Simulation summary

When a TiSi(001) [Pnma]/CsICl2(01-12) [R-3m] Schottky contact is calculated with r²SCAN+rVV10 with HSE06 band edges (remark: this method failed a lab check: a barrier's change between two metals on one substrate), the Schottky barrier height for electrons is 2.53 eV and the Schottky barrier height for holes is 0.67 eV.
When AlGaN2(0001) contacted by LaZn5 is calculated with r²SCAN with HSE06 band edges (remark: this method failed its lab check), the Schottky barrier height for electrons is 1.80 eV and the Schottky barrier height for holes is 2.38 eV.